[r2SCAN meta-GGA] ordered Mg₀.₇₅Zn₀.₂₅O (space group Imm2), Al atom occupying a Zn lattice site, 1/8 substitution: lattice constant a = 3.484 Å, lattice constant b = 8.460 Å, lattice constant c = 6.016 Å, mean distance from the doped site to its 5 nearest neighbours = 1.900 Å, change in volume per atom = 0.112 %
[DFT (PBEsol)] Mg₃Au₂Ag₂(112̄0) (space group R3̄m), thickness t = 9.2 Å: work function = 4.2 eV
[DFT (PBEsol)] Cr4TiSe8 (space group P-3m1), Te substituting for Se (4-fold site), 1 in 16: substitution energy = 0.6 eV
[WC] ScSeS(001) (space group C2/m), thickness t = 10.1 Å: ionization potential = 5.1 eV